Relaxed structures from a DFT study of C on P's site at the P core of the 90° Shockley partial in InP (F-43m)

They can include metastable forms and reference structures, such as a clean host or a free molecule. Learned potentials proposed many of the starting structures, and made any amorphous part.

The defect in the dipole's cell (CIn288P287, charge +1, net moment 2 μB), relaxed in r2SCAN:
576
Lattice="20.4103 -20.5032 0.021 22.9027 20.5032 -0.0398 0 0 16.707" pbc="T T T"
P 11.42 -10.682 0.019
P 21.14 -7.266 0.007
P 28.31 -7.262 0.003
In 8.951 -6.402 0.012
In 23.552 -6.401 0.005
In 30.712 -6.422 0.005
P 8.859 -3.837 0.009
P 16.481 -3.844 -0.003
P 23.702 -3.841 0.003
In 33.347 -3.239 0.005
In 18.933 -2.988 0.005
In 26.114 -2.965 -0.004
P 3.572 -0.448 0.018
P 19.325 -0.448 0.007
In 8.174 0.439 0.036
P 36.88 2.908 -0.022
P 22.062 2.984 -0.003
P 15.007 3.108 -0.008
In 17.386 3.915 0.004
In 24.485 3.857 -0.008
P 24.594 6.413 -0.003
P 31.883 6.351 0.039
P 17.438 6.454 0.009
In 34.309 7.233 -0.01
In 19.834 7.288 -0.001
In 27.018 7.253 0.001
P 12.651 9.817 -0.012
P 19.838 9.835 0.005
P 27.05 9.816 -0.006
In 15.031 10.698 0.015
In 22.233 10.691 -0.008
In 29.47 10.663 0.005
P 14.973 13.24 0.047
P 22.179 13.248 -0.018
P 29.439 13.231 -0.019
In 17.372 14.039 0.004
In 24.581 14.095 -0.025
In 31.87 3.769 0.112
In 14.559 0.599 0.208
P 33.949 -0.694 0.862
In 12.049 0.634 1.427
P 36.013 -0.645 1.728
P 12.749 -3.72 1.944
In 12.672 -6.313 2.037
P 30.049 -0.503 2.002
In 25.384 0.439 1.995
In 40.85 0.437 2.02
P 11.437 3.064 2.004
In 6.754 3.9 2.028
In 13.8 3.975 2.045
In 9.067 7.306 2.035
P 20.817 16.643 2.035
In 23.206 17.502 2.035
P 22.86 20.054 2.023
P 17.631 -17.515 2.079
In 20.036 -16.654 2.083
P 19.918 -14.1 2.087
P 27.092 -14.063 2.073
In 15.029 -13.279 2.092
In 22.32 -13.24 2.085
P 15.038 -10.695 2.091
P 22.292 -10.685 2.087
P 29.453 -10.666 2.081
In 31.864 -9.875 2.091
In 10.216 -9.789 2.113
In 17.465 -9.832 2.094
In 24.692 -9.819 2.087
P 17.52 -7.262 2.101
P 24.73 -7.266 2.089
P 31.852 -7.348 2.088
P 10.235 -7.197 2.098
In 19.948 -6.409 2.097
In 27.132 -6.415 2.085
P 27.265 -3.861 2.069
P 5.216 -3.837 2.096
P 20.101 -3.847 2.104
In 36.505 -3.166 2.093
In 29.682 -3.05 2.06
In 7.638 -2.966 2.129
In 22.531 -2.973 2.087
In 15.284 -2.946 2.07
P 22.934 -0.431 2.065
In 4.757 0.43 2.109
In 18.25 0.431 2.132
P 4.4 2.974 2.066
P 18.496 2.984 2.094
P 25.704 2.987 2.067
In 35.546 3.695 2.065
In 28.164 3.811 2.073
In 20.897 3.852 2.092
P 35.511 6.299 2.063
P 20.998 6.408 2.091
P 28.24 6.381 2.083
P 13.845 6.498 2.084
In 30.676 7.221 2.133
In 16.249 7.301 2.091
In 23.402 7.273 2.088
P 16.232 9.843 2.1
P 23.431 9.833 2.084
P 30.705 9.806 2.095
In 18.632 10.671 2.094
In 25.842 10.684 2.081
P 18.582 13.218 2.092
P 25.806 13.248 2.068
In 20.963 14.088 2.072
In 28.221 14.1 2.071
In 34.241 -6.519 2.218
P 7.222 -0.415 2.216
P 15.859 -0.446 2.153
P 33.041 2.851 2.237
P 34.138 -3.988 2.318
In 32.38 0.362 2.602
P 12.187 -0.403 3.848
P 39.572 -0.442 4.043
In 28.838 0.415 4.037
In 37.078 0.413 3.968
In 11.605 -2.91 4.092
P 26.445 -0.443 4.134
In 1.132 0.428 4.139
P 14.908 2.985 4.124
P 36.853 2.96 4.14
P 7.919 3.122 4.144
In 39.289 3.828 4.121
In 10.306 3.976 4.097
P 10.265 6.501 4.124
P 24.428 16.64 4.13
In 19.629 17.518 4.124
P 21.233 -17.524 4.173
In 23.623 -16.654 4.174
P 16.28 -14.112 4.175
P 23.51 -14.105 4.176
In 18.698 -13.253 4.174
In 25.899 -13.242 4.172
P 11.423 -10.699 4.191
P 18.681 -10.691 4.177
P 25.859 -10.697 4.176
In 28.253 -9.858 4.172
In 13.834 -9.785 4.171
In 21.095 -9.833 4.176
P 21.146 -7.274 4.179
P 28.254 -7.323 4.177
P 13.864 -7.194 4.153
In 30.672 -6.59 4.183
In 16.317 -6.378 4.187
In 23.554 -6.406 4.175
In 9.023 -6.286 4.189
P 30.647 -4.071 4.163
P 37.697 -3.907 4.202
P 16.435 -3.811 4.199
P 23.704 -3.85 4.169
P 9.051 -3.672 4.186
In 3.929 -3.012 4.173
In 18.908 -2.972 4.189
In 26.119 -2.992 4.155
P 3.546 -0.463 4.157
P 19.345 -0.436 4.248
In 14.645 0.427 4.208
In 21.786 0.433 4.185
P 29.357 2.937 4.184
P 22.081 2.983 4.174
In 17.31 3.847 4.17
In 24.504 3.849 4.161
P 31.882 6.325 4.238
P 17.397 6.403 4.18
P 24.61 6.412 4.169
In 34.311 7.212 4.158
In 12.665 7.314 4.173
In 19.8 7.252 4.177
In 27.032 7.266 4.168
P 12.643 9.843 4.178
P 19.821 9.805 4.178
P 27.074 9.837 4.165
In 15.054 10.633 4.212
In 22.217 10.674 4.171
In 29.497 10.706 4.175
P 22.169 13.232 4.16
P 29.501 13.292 4.155
In 17.393 14.044 4.189
In 24.569 14.082 4.153
In 8.261 0.616 4.315
In 31.859 3.737 4.323
P 15.023 13.165 4.269
In 32.943 -3.135 4.439
P 32.265 -0.646 5.108
In 10.961 0.631 5.793
P 30.189 -0.637 5.945
P 36.136 -0.507 6.128
In 40.816 0.426 6.135
In 29.603 -3.13 6.241
P 4.396 2.983 6.242
P 11.429 3.087 6.191
In 28.133 3.84 6.247
In 13.849 3.885 6.237
P 13.834 6.43 6.247
In 9.069 7.301 6.223
P 25.799 13.236 6.241
In 20.967 14.09 6.248
In 28.213 14.085 6.237
P 20.828 16.649 6.221
In 23.214 17.511 6.22
P 22.855 20.064 6.18
P 17.606 -17.522 6.255
In 20.019 -16.665 6.26
P 19.906 -14.108 6.267
P 27.092 -14.062 6.27
In 15.072 -13.233 6.265
In 22.311 -13.25 6.267
P 15.055 -10.662 6.256
P 22.282 -10.693 6.269
P 29.454 -10.666 6.263
In 31.861 -9.859 6.293
In 10.217 -9.796 6.279
In 17.482 -9.822 6.264
In 24.681 -9.829 6.264
P 17.535 -7.26 6.261
P 24.715 -7.278 6.268
P 31.846 -7.327 6.303
P 10.232 -7.203 6.275
In 19.961 -6.407 6.267
In 27.119 -6.446 6.27
In 12.669 -6.321 6.261
P 5.2 -3.856 6.255
P 20.117 -3.85 6.265
P 27.204 -3.895 6.265
P 12.736 -3.725 6.26
In 36.502 -3.057 6.277
In 7.621 -2.979 6.253
In 22.55 -2.982 6.264
In 15.248 -2.922 6.303
P 7.059 -0.457 6.292
P 22.943 -0.44 6.274
In 4.655 0.434 6.251
In 18.098 0.441 6.312
In 25.36 0.45 6.254
P 18.472 2.984 6.263
P 25.687 2.995 6.26
In 20.887 3.841 6.256
In 35.641 3.826 6.274
In 6.758 3.901 6.262
P 20.993 6.4 6.264
P 28.232 6.401 6.264
P 35.56 6.39 6.25
In 30.668 7.237 6.304
In 16.235 7.264 6.278
In 23.399 7.264 6.255
P 16.237 9.806 6.303
P 23.427 9.824 6.257
P 30.702 9.817 6.268
In 18.633 10.651 6.269
In 25.839 10.672 6.252
P 18.591 13.198 6.268
In 34.239 -6.514 6.374
P 15.619 -0.377 6.413
P 33.222 2.922 6.429
P 34.18 -3.974 6.476
In 33.849 0.441 6.815
P 10.534 -0.472 8.061
In 29.148 0.421 8.197
In 37.363 0.392 8.169
P 21.23 -17.527 8.347
In 25.899 -13.202 8.349
P 13.893 -7.233 8.33
P 16.482 -3.844 8.349
In 11.28 -2.952 8.261
P 39.755 -0.46 8.271
P 26.65 -0.435 8.268
In 1.123 0.422 8.33
In 21.747 0.437 8.34
P 36.881 2.927 8.345
P 7.941 2.993 8.323
P 22.061 2.984 8.35
P 29.395 2.965 8.315
P 15.007 3.108 8.347
In 39.291 3.843 8.32
In 10.286 3.944 8.295
In 24.485 3.857 8.344
P 24.593 6.413 8.35
P 10.258 6.473 8.306
In 34.309 7.229 8.345
In 12.664 7.278 8.335
P 12.65 9.809 8.346
P 27.049 9.815 8.346
In 22.231 10.693 8.347
P 29.438 13.229 8.333
P 22.178 13.25 8.341
In 24.581 14.095 8.33
P 24.447 16.655 8.313
In 19.63 17.485 8.323
In 23.62 -16.657 8.352
P 16.283 -14.098 8.358
P 23.519 -14.102 8.353
In 18.701 -13.243 8.358
P 11.42 -10.686 8.373
P 18.679 -10.681 8.358
P 25.881 -10.657 8.353
In 13.843 -9.811 8.352
In 21.094 -9.824 8.357
In 28.282 -9.809 8.351
P 21.144 -7.264 8.36
P 28.31 -7.261 8.36
In 8.95 -6.403 8.365
In 16.336 -6.403 8.353
In 23.557 -6.4 8.359
In 30.714 -6.428 8.389
P 30.791 -3.865 8.37
P 37.687 -3.931 8.357
P 8.857 -3.838 8.362
P 23.714 -3.84 8.359
In 3.955 -3 8.352
In 18.934 -2.988 8.355
In 26.131 -2.965 8.358
P 3.57 -0.449 8.373
P 19.326 -0.447 8.359
In 8.173 0.437 8.39
In 17.384 3.919 8.361
P 31.887 6.337 8.393
P 17.434 6.459 8.371
In 19.832 7.287 8.355
In 27.018 7.252 8.354
P 19.836 9.835 8.363
In 15.046 10.649 8.394
In 29.47 10.661 8.356
In 17.389 14.027 8.352
In 31.877 3.751 8.474
P 15.001 13.19 8.452
In 14.558 0.599 8.562
In 33.197 -3.099 8.671
P 33.943 -0.622 9.258
In 12.048 0.634 9.782
P 36.017 -0.65 10.09
P 12.749 -3.72 10.296
In 25.389 0.44 10.349
P 17.632 -17.514 10.436
In 20.038 -16.653 10.439
P 19.918 -14.099 10.442
P 27.093 -14.062 10.427
In 15.029 -13.279 10.449
In 22.32 -13.24 10.44
P 15.038 -10.695 10.445
P 22.293 -10.685 10.442
P 29.455 -10.664 10.436
In 31.866 -9.871 10.449
In 17.465 -9.832 10.448
In 24.692 -9.819 10.444
P 24.731 -7.266 10.444
In 19.949 -6.408 10.449
In 27.133 -6.415 10.446
In 12.672 -6.313 10.389
P 27.265 -3.861 10.445
In 22.531 -2.973 10.437
In 15.284 -2.946 10.421
P 30.066 -0.504 10.37
P 22.937 -0.431 10.417
In 40.853 0.438 10.384
P 4.401 2.975 10.42
P 18.496 2.984 10.448
P 25.705 2.987 10.42
P 11.437 3.063 10.359
In 35.542 3.696 10.438
In 28.165 3.81 10.429
In 6.754 3.901 10.381
In 20.897 3.853 10.445
In 13.8 3.975 10.401
P 35.511 6.3 10.421
P 20.998 6.408 10.445
P 28.241 6.38 10.435
P 13.845 6.498 10.442
In 9.068 7.308 10.39
In 23.402 7.274 10.441
P 23.431 9.833 10.437
P 30.705 9.806 10.445
In 25.842 10.684 10.434
P 25.806 13.248 10.422
In 20.962 14.088 10.433
In 28.22 14.1 10.424
P 20.818 16.644 10.425
In 23.206 17.502 10.403
P 22.862 20.055 10.38
In 10.216 -9.789 10.465
P 17.52 -7.262 10.454
P 31.854 -7.343 10.461
P 10.235 -7.197 10.45
P 5.215 -3.837 10.45
P 20.101 -3.846 10.454
In 36.499 -3.176 10.473
In 7.638 -2.966 10.483
In 29.678 -3.047 10.484
P 15.859 -0.446 10.505
In 4.757 0.431 10.463
In 18.25 0.431 10.484
In 30.677 7.221 10.481
In 16.249 7.302 10.461
P 16.233 9.844 10.493
In 18.632 10.674 10.453
P 18.579 13.221 10.455
In 34.242 -6.511 10.6
P 7.222 -0.415 10.572
P 33.039 2.847 10.612
P 34.145 -3.985 10.823
In 32.379 0.359 11.056
P 12.187 -0.403 12.202
In 11.606 -2.91 12.446
P 39.564 -0.441 12.399
In 28.84 0.414 12.402
In 37.063 0.392 12.356
P 21.236 -17.523 12.527
In 23.625 -16.652 12.528
P 16.278 -14.115 12.53
P 23.512 -14.103 12.53
In 18.696 -13.254 12.528
In 25.902 -13.239 12.527
P 11.423 -10.694 12.545
P 18.68 -10.693 12.53
P 25.864 -10.694 12.531
In 28.259 -9.854 12.53
In 13.835 -9.783 12.524
In 21.093 -9.834 12.53
P 21.143 -7.275 12.532
P 28.258 -7.32 12.534
P 13.864 -7.192 12.506
In 16.317 -6.377 12.54
In 23.551 -6.406 12.529
In 9.024 -6.286 12.541
P 30.726 -4.058 12.547
P 23.692 -3.85 12.524
P 9.053 -3.671 12.539
In 3.933 -3.011 12.529
In 18.906 -2.972 12.539
In 26.102 -2.99 12.517
P 3.549 -0.462 12.512
P 26.444 -0.442 12.489
In 1.135 0.429 12.495
In 21.785 0.433 12.536
P 29.357 2.938 12.541
P 36.853 2.947 12.503
P 14.909 2.984 12.479
P 22.081 2.983 12.526
P 7.921 3.126 12.497
In 17.311 3.844 12.526
In 24.504 3.85 12.513
In 39.286 3.824 12.478
In 10.307 3.982 12.451
P 17.401 6.4 12.542
P 24.611 6.412 12.521
P 10.268 6.507 12.478
In 34.31 7.218 12.513
In 12.668 7.325 12.529
In 19.802 7.255 12.533
In 27.033 7.266 12.52
P 19.822 9.807 12.535
P 27.075 9.837 12.517
P 12.647 9.853 12.534
In 22.218 10.674 12.525
In 29.498 10.707 12.525
P 22.169 13.23 12.518
P 29.502 13.293 12.507
In 17.37 14.06 12.541
In 24.568 14.081 12.509
P 24.434 16.639 12.49
In 19.589 17.517 12.505
In 30.671 -6.573 12.565
P 37.653 -3.895 12.605
P 16.434 -3.811 12.551
P 19.345 -0.437 12.599
In 14.645 0.426 12.562
P 31.879 6.34 12.592
In 15.042 10.69 12.592
In 8.263 0.619 12.668
In 31.855 3.757 12.683
P 14.992 13.222 12.683
In 33.056 -3.252 13.109
P 32.263 -0.692 13.533
In 10.963 0.633 14.146
P 30.169 -0.654 14.314
P 36.081 -0.559 14.478
In 40.815 0.424 14.488
P 11.43 3.09 14.544
P 22.855 20.065 14.533
P 17.608 -17.524 14.608
In 20.02 -16.665 14.613
P 19.906 -14.108 14.62
P 27.103 -14.052 14.623
In 22.31 -13.25 14.62
In 15.073 -13.231 14.619
P 15.055 -10.661 14.61
P 22.281 -10.695 14.622
P 29.48 -10.642 14.616
In 10.217 -9.793 14.632
In 17.482 -9.822 14.618
In 24.68 -9.831 14.617
In 31.887 -9.804 14.645
P 17.533 -7.26 14.615
P 24.708 -7.281 14.622
P 10.232 -7.2 14.629
In 27.112 -6.45 14.624
In 19.959 -6.408 14.62
In 12.67 -6.32 14.615
P 5.206 -3.856 14.609
P 20.109 -3.851 14.618
P 27.191 -3.901 14.617
P 12.737 -3.724 14.614
In 29.594 -3.158 14.596
In 36.234 -3.173 14.637
In 7.625 -2.978 14.606
In 22.538 -2.981 14.618
P 7.062 -0.456 14.645
P 22.938 -0.44 14.626
In 4.659 0.438 14.604
In 25.353 0.453 14.607
P 4.402 2.988 14.595
P 18.475 2.979 14.616
P 25.685 2.997 14.613
In 20.889 3.84 14.609
In 28.13 3.843 14.602
In 35.641 3.833 14.627
In 6.763 3.91 14.616
In 13.85 3.887 14.59
P 13.835 6.432 14.6
P 20.996 6.399 14.617
P 28.23 6.405 14.617
P 35.561 6.396 14.604
In 9.08 7.322 14.576
In 16.233 7.274 14.631
In 23.402 7.263 14.608
P 23.43 9.823 14.611
P 30.7 9.824 14.621
In 18.631 10.664 14.623
In 25.842 10.671 14.605
P 18.579 13.208 14.622
P 25.802 13.235 14.594
In 20.956 14.087 14.601
In 28.215 14.084 14.59
P 20.826 16.646 14.575
In 23.209 17.512 14.574
P 31.913 -7.272 14.653
In 34.238 -6.176 14.741
In 15.249 -2.923 14.657
In 18.099 0.437 14.665
In 30.664 7.247 14.659
P 16.236 9.816 14.656
C 34.21 -3.967 14.82
P 15.62 -0.378 14.766
P 33.219 2.947 14.782
In 33.839 0.473 15.189
P 10.535 -0.471 16.414
In 29.136 0.421 16.535
In 37.344 0.36 16.486
In 11.281 -2.952 16.615
P 39.746 -0.461 16.618
P 26.637 -0.435 16.62
In 10.287 3.948 16.647
In 19.588 17.482 16.649
P 21.232 -17.527 16.7
In 23.621 -16.657 16.705
P 16.281 -14.104 16.71
P 23.52 -14.101 16.706
In 18.698 -13.246 16.711
In 25.901 -13.202 16.701
P 18.677 -10.684 16.711
P 25.883 -10.657 16.705
In 13.843 -9.809 16.705
In 21.091 -9.826 16.71
In 28.285 -9.808 16.7
P 13.893 -7.232 16.684
In 16.336 -6.403 16.707
P 30.847 -3.867 16.688
P 37.642 -3.926 16.668
In 3.958 -2.999 16.703
In 1.124 0.422 16.682
In 21.746 0.437 16.694
P 7.943 2.996 16.676
P 29.391 2.967 16.667
In 39.285 3.835 16.669
P 10.26 6.477 16.659
In 12.666 7.287 16.685
P 24.452 16.655 16.661
